DFT results

## Zr3B4 (Immm), neutral H interstitial (H_i), supercell of 35 atoms, under boron-rich conditions
r²SCAN results
defect formation enthalpy ΔHf: -0.78 eV

## SnTe3(001) surface (P4/nmm), 12.9 Å thick layer
HSE results
remark: doubtful: it includes the strain energy of another functional's geometry
surface energy γ: 0.07 J/m2

## Mg3ZrCu8 (P3m1), Fe atom occupying a Cu lattice site (Fe_Cu) (site 1 of 4), on 1 of 24 sublattice sites
PBEsol+DMFT results
maximum dynamically screened moment of a d shell in the paramagnetic state: 2.348 μ_B
largest instantaneous d-electron local moment: 2.548 μ_B

## La4AlInO (I4mm)
r²SCAN results
compression modulus: 54 GPa

## Zr4RuRh(110) surface (P4/mmm), 9.3 Å thick layer
GGA-PBEsol results
surface energy γ: 1.88 J/m2

## VCo5 (C2/m)
PBEsol+DMFT results
maximum dynamically screened moment of a d shell in the paramagnetic state: 0.600 μ_B
largest instantaneous d-electron local moment: 1.891 μ_B
mass enhancement factor: 1.880

## LaPdAgAl2 (Cmme), Zn atom occupying an Al lattice site (Zn_Al) (5-fold site), on 1 of 12 sublattice sites
GGA-PBEsol results
ΔE_sub: 0.64 eV

## Hf2Pd2Au(001) surface (Cmcm), 9.7 Å thick layer
optB88-vdW results
mean density of states in a window of roughly ±0.2 eV centred on EF: 0.706 states/eV per atom

## CaLaPdAu, film with its surfaces parallel to the (110) planes, with a thickness of about 10 Å
r²SCAN results
work function Φ: 2.69 eV

## Cs2OsCl6(110) surface (Fm-3m), 10.8 Å thick layer
GGA-PBEsol results
surface energy γ: 0.11 J/m2

## Pd5Au2Zn2(010) surface (C2/m), 6.0 Å thick layer
HSE results
remark: doubtful: it includes the strain energy of another functional's geometry
surface energy γ: 1.32 J/m2

## Y2CoAl4Ge2(001) surface (I4/mmm), 9.7 Å thick layer
vdW-DF-C09 results
theoretical Eg: 0.00 eV

## CuB2C8N8 (C2/m), freestanding sheet, 1-layer slab
r²SCAN+D3(BJ)-ATM results
ionization potential: 9.01 eV

## Ga6AlN7 (I-4m2), C atom occupying a N lattice site (C_N) (site 2 of 4), doped with 14.3% carbon
r²SCAN results
remark: doubtful
theoretical widest gap in the density of states around EF: 0.844 eV

## TaV5C4, film with its surfaces parallel to the (100) planes, thickness: approx. 12 Å, indexing: ordered cell, substitution: Nb for outermost V
r²SCAN results
work function Φ: 4.14 eV

## InTeS (Cmcm), (010) surface, 13.8 Å film
LDA results
surface energy γ: 0.73 J/m2

## BeCu2SiTe4 (I-42m), Sb atom occupying a Te lattice site (Sb_Te), on 1 of 16 sublattice sites
GGA-PBEsol results
remark: doubtful
ΔE_sub: 0.63 eV

## ZrAuGa (F-43m)
PET-OMat-S (machine-learned potential) results
volume per atom: 20.9 Å³ per atom

## Ba2OTe (P4/nmm)
HSE results
theoretical widest gap in the density of states around EF: 2.669 eV
theoretical E_gap (HOMO-LUMO): 2.669 eV
experiment: optical gap 3.0 eV (approximate value)

## BaZn2AsSb (P4/nmm)
PET-OMAD-S (machine-learned potential) results
remark: without LO-TO splitting
highest Γ-point phonon frequency: 171 1/cm

## ThNiPb(110) surface (F-43m), 9.3 Å thick layer
TM results
CBM depth below vacuum: 3.37 eV

## Mg2Ni3As (P63/mmc)
GGA-PBEsol results
E_form: -0.42 eV per atom

## V2FePt6(10-10) surface (P-62m), 12.7 Å thick layer
GGA-PBEsol results
remark: not the ground state; doubtful: the cells may be in different spin or electronic states, so their differences needn't come from the stated change
mean density of states in a window of roughly ±0.2 eV centred on EF: 0.868 states/eV per atom
spin polarization near EF: -16.02 %
maximum local spin moment: 3.023 μ_B

## In2Al2BAs5 (R3m), Hf atom occupying an In lattice site (Hf_In) (site 2 of 2), on 1 of 8 sublattice sites
r²SCAN results
remark: doubtful: the moment doesn't fit the electron count, so bands are partly filled on this k-mesh
M_tot per cell: 0.770 μ_B
maximum local spin moment: 0.248 μ_B

## Hf2Ru(110) surface (P4/mmm), 9.1 Å thick layer
HSE results
remark: doubtful: it includes the strain energy of another functional's geometry
surface energy γ: 2.04 J/m2

## ordered Sc3Ga0.5Al0.5 (Amm2)
r²SCAN results
mean density of states in a window of roughly ±0.4 eV centred on EF: 1.270 states/eV per atom

## NbPd8, film with its surfaces parallel to the (100) planes, roughly 8 Å in thickness, a {110} face of the cubic parent, outermost palladium substituted with nickel
HSE results
theoretical Eg: 0.00 eV

## SnGe8Si3 (P3m1), P substituting for Ge (site 1 of 8), 1 in 32
r²SCAN+rVV10 results
ΔE_sub: 0.42 eV

## Zr2TiSi2(100) surface (P4/mbm), 3.4 Å thick layer
PET-OMAD-S (machine-learned potential) results
surface energy γ: 2.47 J/m2

## Ca3IrAl3Si2 (P-62m)
rVV10 results
E_form: -0.55 eV per atom

## Nb5W4(110) surface (I4/mmm), 13.7 Å thick layer
GGA-PBEsol results
work function Φ: 4.65 eV

## Zr8Ge2C3N3 (P-3m1), neutral C antisite on the N site (C_N) (site 2 of 2), periodic cell with 48 atoms
BEEF-vdW results
mean density of states in a window of roughly ±0.4 eV centred on EF: 0.294 states/eV per atom